Simulation summary

r2SCAN+rVV10 run on bare Si(100), with buckled dimers (p(2×2)), reaction SiCl4 → SiCl3* + Cl* (dissociative adsorption), calculated in a cell of 1.18 square nanometers (remark: not checked against measurements) finished: initial-state adsorption energy ΔE_ads (negative if energetically favourable) = -0.44 eV, reaction energy ΔE (separated reactants → product) = -2.29 eV, reaction energy (from the separated reactants to the product, at the best site found) = -2.61 eV